Calculated properties

WSSe/WSSe bilayer (AbA BcB, bottom layer S-W-Se, top layer Se-W-S, both read upward), at +2% biaxial strain, sites lettered from the bottom, anions in capitals by HSE06 on r2SCAN+rVV10 geometries (remark: not checked against measurements) → energy separation of the two uppermost valence bands at the K point 48 meV, atom-averaged electrostatic potential of the upper layer minus that of the lower layer -39.2 mV